DFT results

We ran HSE06 on a neutral Cd monovacancy (site 3 of 3) in Cd3Hg3SeTe5 [P1, no. 1] (24-atom supercell, referenced to the pure elements) (remark: doubtful: it includes the strain energy of another functional's geometry) and found that its energy of formation is 3.16 eV.